DFT results

With PBEsol, we obtain for the Nb-Ru compound NbRu3 (#139) a formation energy of -0.07 eV/atom.
Calculations on the (010) surface of SnGeTe3 (Ima2) (18.9 Å film) with PBEsol (remark: doubtful) yield a work function of 4.44 eV.
With HSE06, we obtain for a (001) thin film of Co-Ni compound Co2Ni (≈10-Å-thick layer, film plane {100} in the underlying cubic frame, outermost Co exchanged for Fe) a calculated band gap of 0.00 eV.
With PBEsol, we obtain for Nb10CuRh (C2/m) a volume of 16.7 Å³/atom.
With HSE06, we obtain for the point defect V_Mg^× (8-fold site) in Mg-Au-Ga compound Mg4Au3Ga (#123) (calculated in a cell of 32 atoms) (remark: doubtful) a density of states within about 0.4 eV of the Fermi level of 0.246 states/eV per atom.
Calculations on the Hf-Ti-Ir-Zn compound HfTiIr4Zn2 (#123) with PBEsol (remark: doubtful) yield a density of states within about 0.4 eV of the Fermi level of 0.208 states/eV per atom.
Calculations on the point defect V_Au^× in CaAu2Si2 (calcium gold silicide) (#139) (25-atom supercell, elemental reference states) with r2SCAN+SOC yield a formation energy of 0.90 eV.
Calculations on the point defect In_Sb^× (site 3 of 7) in InGa6Sb7 (indium gallium antimonide) (#160) (calculated in a cell of 42 atoms) with HSE06 yield a calculated gap between filled and empty levels of 0.000 eV.
With LDA, we obtain for an ultrathin sheet of ZrTaSn2Se8 (zirconium tantalum tin selenide) (#10) (layer count 1) a density of states within about 0.2 eV of the Fermi level of 0.210 states/eV per atom.
With PET-OMat-S (machine-learned potential), we obtain for Co4 Ge3 Si1 V2 (#38) a highest zone-centre vibration of the computed cell of 476.1 cm⁻¹ and an energy of mixing from Co2VSi2 and Co2VGe2 in the I4/mmm structure of 1.367 meV/atom.
Calculations on an ultrathin sheet of MgVI4 (magnesium vanadium iodide) (#10) (layer count 1) with HSE06+D3 (remark: doubtful) yield a hole mass (harmonic mean over directions) of 3.026 m_e.
With PBEsol, we obtain for Li4 S1 Se5 Si2 (#8) a bulk modulus of 33 GPa.
Calculations on a neutral Co vacancy (next to 2 Co and 10 Ir) in Ir5Co3 (Cmmm) (32-atom cell) with r2SCAN yield a mean outward shift of the defect site's first shell of neighbours of -0.019 Å and a largest shift of a host atom of 0.053 Å.
Calculations on ordered Sb2Se0.5Te2.5 (#10) with HSE06+D3 yield a median energy of the optical transitions of 2.144 eV.
With PBEsol, we obtain for PbCd2Sn2Te5 (lead cadmium tin telluride) (#8) a density of states within about 0.4 eV of the Fermi level of 0.211 states/eV per atom.
Calculations on KHfTe2 (potassium hafnium telluride) (#160) with PBEsol yield a density of states within about 0.4 eV of the Fermi level of 0.439 states/eV per atom.
Calculations on the point defect C_i^× in Ca-Rh-Pt compound Ca2RhPt3 (#166) (24-atom supercell, elemental reference states) with PBEsol yield a formation energy of 2.48 eV.
With HISS, we obtain for an ultrathin sheet of S4 Se2 Sn2 Zr1 (#12) (layer count 1) a calculated band gap of 1.73 eV.
Calculations on the Am1 F2 O2 Rb1 (11-20) surface (#166) (4.2 Å slab) with r2SCAN yield a largest spin moment on one atom of 3.427 μB.
With rVV10, we obtain for Pb2TiRuO6 (lead titanium ruthenium oxide) (#6) a formation energy of -1.76 eV/atom.
Calculations on PdCrO4 (palladium chromium oxide) (#109) with MGGAC yield a density of states within about 0.4 eV of the Fermi level of 0.252 states/eV per atom, a spin polarisation near the Fermi level of 97.64 % and a largest spin moment on one atom of 2.173 μB.
With r2SCAN, we obtain for the (010) surface plane of Mg-La-Au-Sn compound Mg2La3Au3Sn (#38) (13.1 Å slab) a work function of 3.01 eV.
Calculations on the point defect N_O in Gadox (Gd2O2S) (dopant: N, 8.33%) with PBEsol yield a net spin moment of the cell of 83 μB and a largest spin moment on one atom of 6.776 μB.
Calculations on Co5Si (cobalt silicide) (#123) with r2SCAN (remark: doubtful: it includes the strain energy of another functional's geometry) yield a formation energy of -0.12 eV/atom.